DFT results

Calculations on tetragonal In9SnTe6 [I4/m] with r2SCAN+rVV10 yield a L* value of 83, an a* (CIELAB colour) of 0.00, a b* value of 2 and a C*ab of 2. Calculations on tetragonal Rh2SrY [P4/mmm] with r²SCAN yield a cell volume per atom of 21.5 Å³ per atom. Calculations on K2RuTe3O12 [R-3m] with r²SCAN yield an electron effective mass in the ab plane of 3.5 m₀ and a c-axis electron effective mass of 48 m₀. Calculations on tetragonal CuMg4Y5 [P4/mmm] with r²SCAN yield a heat of formation of -0.12 eV atom⁻¹. With r²SCAN, we obtain for Sc3PdC [Imma] an energy above the ground-state hull of 27 meV per atom and a cohesive energy of 5.44 eV atom⁻¹. Calculations on rhombohedral Cs3H18N9Y2 [R-3c] with r²SCAN yield a Vzz(Cs) of -8.33 ×10²¹ V/m², a η of the EFG at Cs of 0.87, a magnitude of e²qQ/h at the Cs site of 0.691 MHz, a frequency of the uppermost Cs NQR line of 0.136 MHz, a Vzz(Y) of 1.16 ×10²¹ V/m² and a η of the EFG at Y of 0.00. With r²SCAN, we obtain for monoclinic Au2La6Ru [P2_1/c] a product of resistivity and electron mean free path along the least favourable axis of 41.3 ×10⁻¹⁶ Ω m². Calculations on orthorhombic Au6Mg5Mn [Immm] with r²SCAN yield a shortest Mn–Au distance of 2.79 Å and a shortest Mg–Au distance of 2.81 Å. Calculations on Pr7Ni3 [P63mc] with r²SCAN yield an ε2^inter(0.5 eV) of 114, an ε2^inter(0.75 eV) of 67, an ε2^inter(1 eV) of 49, an ε2^inter(1.25 eV) of 37, an ε2^inter(1.5 eV) of 27 and an ε2^inter(2 eV) of 23. Calculations on C11H10N2O2 [Cc] with r2SCAN+rVV10 yield an energy above the ground-state hull of 258 meV per atom, a cohesive energy of 5.06 eV atom⁻¹ and a density of 1.44 g/cm³. With GW (G0W0 from r2SCAN), we obtain for hexagonal BLa3O9W [P6_3] a calculated VBM–CBM gap of 5.26 eV. Calculations on CoPO4·H2O [C2/c] with r2SCAN+U shifted to the HSE06 gap yield a refractive index extrapolated to infinite wavelength of 1.92, a high-frequency dielectric constant ε∞ of 3.69, an index of refraction at 589 nm of 2.09, a birefringence in the long-wavelength limit of 0.482, a birefringence at 589 nm of 0.717 and an Abbe value of 4.7.